Task: estimate the DFT (r2SCAN) result for N on P's site next to interstitial H in zinc-blende GaP (F-43m) (in its lowest form at each charge) (remark: not checked against measurements).
Answer: lowest of the three principal elastic dipole components, charge -1, Fermi level pinned to the VBM (positive = lattice dilation) -11.4 eV, intermediate principal value of the force dipole tensor (elastic dipole, positive for dilation of the crystal) in the -1 charge state, E_F at the valence band top -9.7 eV and largest principal value of the elastic dipole tensor in charge state -1 with the Fermi level at the VBM (positive for lattice expansion) -9.4 eV

Q: What does DFT-PBEsol give for interstitial gold in zinc blende SiC (in the lowest form on its migration path) (remark: not checked against measurements)?
A: The lowest of the three principal elastic dipole components, charge +1, Fermi level pinned to the VBM (positive = lattice dilation) is 23.3 eV, the intermediate principal value of the force dipole tensor (elastic dipole, positive for dilation of the crystal) in the +1 charge state, E_F at the valence band top is 23.9 eV and the largest principal value of the elastic dipole tensor in charge state +1 with the Fermi level at the VBM (positive for lattice expansion) is 24.3 eV.

Q: What does DFT (r2SCAN) give for tellurium incorporated on the oxygen sublattice in α-quartz SiO2 (in its lowest form at each charge) (remark: not checked against measurements)?
A: The minimum principal component of the elastic dipole tensor for q = 0 (positive = expansive) is 7.3 eV, the second-largest principal component of the elastic dipole tensor for charge state 0 (positive if the defect expands the lattice) is 10.4 eV and the largest principal value of the elastic dipole tensor in charge state 0 (positive for lattice expansion) is 19.3 eV.

Q: What does DFT (r2SCAN) give for hafnium incorporated on the zirconium sublattice in monoclinic ZrO2 (in its lowest form at each charge) (remark: not checked against measurements)?
A: The minimum principal component of the elastic dipole tensor for q = 0 (positive = expansive) is -1.4 eV, the second-largest principal component of the elastic dipole tensor for charge state 0 (positive if the defect expands the lattice) is -1.0 eV and the largest principal value of the elastic dipole tensor in charge state 0 (positive for lattice expansion) is -0.7 eV.

Task: estimate the hybrid DFT (HSE06) result for interstitial Pt in diamond-cubic Ge (Fd-3m) (in the lowest form on its migration path) (remark: the same calculation in r2SCAN missed its lab check).
Answer: minimum principal component of the elastic dipole tensor for q = 0 (positive = expansive) 7.4 eV, second-largest principal component of the elastic dipole tensor for charge state 0 (positive if the defect expands the lattice) 7.7 eV and largest principal value of the elastic dipole tensor in charge state 0 (positive for lattice expansion) 7.7 eV

Q: What does DD-r²SCAN give for manganese incorporated on the hafnium sublattice in monoclinic HfO2 (in its lowest form at each charge) (remark: the supercell may bias an open shell's anisotropy; not checked against measurements)?
A: The minimum principal component of the elastic dipole tensor for q = 0 (positive = expansive) is -17.6 eV, the second-largest principal component of the elastic dipole tensor for charge state 0 (positive if the defect expands the lattice) is -6.7 eV and the largest principal value of the elastic dipole tensor in charge state 0 (positive for lattice expansion) is -1.2 eV.

Task: estimate the RPBE result for a substitutional tungsten impurity in hexagonal close-packed Ti (remark: the same calculation in PBEsol missed its lab check).
Answer: lowest eigenvalue of the elastic dipole tensor (positive for lattice expansion) -3.7 eV, P_2, elastic dipole tensor eigenvalue with P_1 ≤ P_2 ≤ P_3 (positive for expansion) -1.0 eV and largest principal value of the elastic dipole tensor (positive for lattice expansion) -0.1 eV

Task: estimate the RPBE result for Pt on Ni's site next to a vacancy of Ni in MnP-type NiSi (Pnma) (in the lowest form on its migration path) (remark: a rival form or path lies close; not checked against measurements).
Answer: lowest eigenvalue of the elastic dipole tensor (positive for lattice expansion) 1.8 eV, P_2, elastic dipole tensor eigenvalue with P_1 ≤ P_2 ≤ P_3 (positive for expansion) 2.7 eV and largest principal value of the elastic dipole tensor (positive for lattice expansion) 3.6 eV

Task: estimate the hybrid DFT (HSE06) result for interstitial nitrogen in diamond cubic Si (#227) (in its lowest form at each charge).
Answer: lowest of the three principal elastic dipole components, charge +1, Fermi level pinned to the VBM (positive = lattice dilation) -8.4 eV, intermediate principal value of the force dipole tensor (elastic dipole, positive for dilation of the crystal) in the +1 charge state, E_F at the valence band top 6.0 eV and largest principal value of the elastic dipole tensor in charge state +1 with the Fermi level at the VBM (positive for lattice expansion) 13.5 eV

Q: What does DFT (r2SCAN) give for the palladium-vacancy pair (Pd_Ti–V_Ti) in C54-TiSi2 (in the lowest form on its migration path) (remark: a rival form or path lies close; not checked against measurements)?
A: The lowest eigenvalue of the elastic dipole tensor (positive for lattice expansion) is -9.7 eV, the P_2, elastic dipole tensor eigenvalue with P_1 ≤ P_2 ≤ P_3 (positive for expansion) is -3.9 eV and the largest principal value of the elastic dipole tensor (positive for lattice expansion) is 0.4 eV.

Task: estimate the hybrid DFT (HSE06) result for iridium incorporated on the aluminum sublattice in 2H-AlN (in its lowest form at each charge) (remark: not checked against measurements).
Answer: minimum principal component of the elastic dipole tensor for q = 0 (positive = expansive) 0.0 eV, second-largest principal component of the elastic dipole tensor for charge state 0 (positive if the defect expands the lattice) 11.2 eV and largest principal value of the elastic dipole tensor in charge state 0 (positive for lattice expansion) 11.2 eV

Q: What does hybrid DFT (HSE06) give for interstitial N in β-Ga2O3 (C2/m) (in its lowest form at each charge) (remark: not checked against measurements)?
A: The lowest of the three principal elastic dipole components, charge -1, Fermi level pinned to the VBM (positive = lattice dilation) is 5.5 eV, the intermediate principal value of the force dipole tensor (elastic dipole, positive for dilation of the crystal) in the -1 charge state, E_F at the valence band top is 8.9 eV and the largest principal value of the elastic dipole tensor in charge state -1 with the Fermi level at the VBM (positive for lattice expansion) is 17.5 eV.

Q: What does hybrid DFT (HSE06) give for arsenic incorporated on the oxygen sublattice in wurtzite ZnO (in its lowest form at each charge) (remark: not checked against measurements)?
A: The lowest of the three principal elastic dipole components, charge +1, Fermi level pinned to the VBM (positive = lattice dilation) is 14.0 eV, the intermediate principal value of the force dipole tensor (elastic dipole, positive for dilation of the crystal) in the +1 charge state, E_F at the valence band top is 15.8 eV and the largest principal value of the elastic dipole tensor in charge state +1 with the Fermi level at the VBM (positive for lattice expansion) is 19.1 eV.

Task: estimate the DFT (r2SCAN) result for the magnesium-vacancy pair (Mg_Ir–V_Ir) in fcc Ir (#225) (in the lowest form on its migration path) (remark: the same calculation in PBEsol missed its lab check).
Answer: lowest eigenvalue of the elastic dipole tensor (positive for lattice expansion) -11.8 eV, P_2, elastic dipole tensor eigenvalue with P_1 ≤ P_2 ≤ P_3 (positive for expansion) -9.6 eV and largest principal value of the elastic dipole tensor (positive for lattice expansion) -6.8 eV

Q: What does hybrid DFT (HSE06) give for the hydrogen-oxygen pair (H_i–O_i) in monoclinic Ga1 In1 O4 Zn1 (#10) (with its cations ordered, in its lowest form at each charge) (remark: the pair may not be bound; the supercell may bias an open shell's anisotropy; not checked against measurements)?
A: The lowest of the three principal elastic dipole components, charge +2, Fermi level pinned to the VBM (positive = lattice dilation) is 10.7 eV, the intermediate principal value of the force dipole tensor (elastic dipole, positive for dilation of the crystal) in the +2 charge state, E_F at the valence band top is 14.3 eV and the largest principal value of the elastic dipole tensor in charge state +2 with the Fermi level at the VBM (positive for lattice expansion) is 37.5 eV.

Q: What does DFT (r2SCAN) give for a boron monovacancy in cubic BAs (#216) (in its lowest form at each charge) (remark: the spin is unsure; not checked against measurements)?
A: The lowest of the three principal elastic dipole components, charge -1, Fermi level pinned to the VBM (positive = lattice dilation) is -4.3 eV, the intermediate principal value of the force dipole tensor (elastic dipole, positive for dilation of the crystal) in the -1 charge state, E_F at the valence band top is -4.3 eV and the largest principal value of the elastic dipole tensor in charge state -1 with the Fermi level at the VBM (positive for lattice expansion) is 4.8 eV.

Task: estimate the DFT-PBEsol result for Nb on Ti's site next to a vacancy of Ti in rock-salt TiN (Fm-3m) (in the lowest form on its migration path) (remark: not checked against measurements).
Answer: lowest eigenvalue of the elastic dipole tensor (positive for lattice expansion) -1.7 eV, P_2, elastic dipole tensor eigenvalue with P_1 ≤ P_2 ≤ P_3 (positive for expansion) -0.9 eV and largest principal value of the elastic dipole tensor (positive for lattice expansion) -0.3 eV

Q: What does DD-r²SCAN give for the fluorine-vacancy pair (F_O–V_La) in hexagonal La2O3 (in its lowest form at each charge) (remark: not checked against measurements)?
A: The lowest of the three principal elastic dipole components, charge -2, Fermi level pinned to the VBM (positive = lattice dilation) is 4.1 eV, the intermediate principal value of the force dipole tensor (elastic dipole, positive for dilation of the crystal) in the -2 charge state, E_F at the valence band top is 7.0 eV and the largest principal value of the elastic dipole tensor in charge state -2 with the Fermi level at the VBM (positive for lattice expansion) is 8.0 eV.

Q: What does HSEsol give for an aluminum monovacancy in alpha-Al2O3 (#167) (in its lowest form at each charge) (remark: the supercell may bias an open shell's anisotropy; not checked against measurements)?
A: The lowest of the three principal elastic dipole components, charge -1, Fermi level pinned to the VBM (positive = lattice dilation) is 4.5 eV, the intermediate principal value of the force dipole tensor (elastic dipole, positive for dilation of the crystal) in the -1 charge state, E_F at the valence band top is 7.3 eV and the largest principal value of the elastic dipole tensor in charge state -1 with the Fermi level at the VBM (positive for lattice expansion) is 9.7 eV.

Task: estimate the DFT (r2SCAN) result for the boron-boron pair (B_C–B_C) in cubic C (#227) (in its lowest form at each charge).
Answer: minimum principal component of the elastic dipole tensor for q = 0 (positive = expansive) 6.7 eV, second-largest principal component of the elastic dipole tensor for charge state 0 (positive if the defect expands the lattice) 14.5 eV and largest principal value of the elastic dipole tensor in charge state 0 (positive for lattice expansion) 14.5 eV

Task: estimate the hybrid DFT (HSE06) result for arsenic incorporated on the silicon sublattice in beta-Si3N4 (in its lowest form at each charge) (remark: not checked against measurements).
Answer: lowest of the three principal elastic dipole components, charge +1, Fermi level pinned to the VBM (positive = lattice dilation) 3.0 eV, intermediate principal value of the force dipole tensor (elastic dipole, positive for dilation of the crystal) in the +1 charge state, E_F at the valence band top 3.9 eV and largest principal value of the elastic dipole tensor in charge state +1 with the Fermi level at the VBM (positive for lattice expansion) 4.7 eV

Q: What does DFT (r2SCAN) give for Re on Mo's site next to a vacancy of Mo in Mo (Im-3m) (in the lowest form on its migration path) (remark: a rival form or path lies close; the same calculation in PBEsol missed its lab check)?
A: The lowest eigenvalue of the elastic dipole tensor (positive for lattice expansion) is -11.5 eV, the P_2, elastic dipole tensor eigenvalue with P_1 ≤ P_2 ≤ P_3 (positive for expansion) is -11.5 eV and the largest principal value of the elastic dipole tensor (positive for lattice expansion) is -10.6 eV.

Q: What does DFT-PBEsol give for vanadium (V, which isn't a vacancy) on Al's site next to a vacancy of Al in Al (Fm-3m) (in the lowest form on its migration path) (remark: this method missed its lab check)?
A: The lowest eigenvalue of the elastic dipole tensor (positive for lattice expansion) is -6.9 eV, the P_2, elastic dipole tensor eigenvalue with P_1 ≤ P_2 ≤ P_3 (positive for expansion) is -5.9 eV and the largest principal value of the elastic dipole tensor (positive for lattice expansion) is -5.9 eV.

Task: estimate the hybrid DFT (HSE06) result for interstitial lanthanum in tetragonal Hf1 O4 Si1 (#141) (in the lowest form on its migration path) (remark: not checked against measurements).
Answer: lowest of the three principal elastic dipole components, charge +3, Fermi level pinned to the VBM (positive = lattice dilation) 28.8 eV, intermediate principal value of the force dipole tensor (elastic dipole, positive for dilation of the crystal) in the +3 charge state, E_F at the valence band top 29.8 eV and largest principal value of the elastic dipole tensor in charge state +3 with the Fermi level at the VBM (positive for lattice expansion) 50.5 eV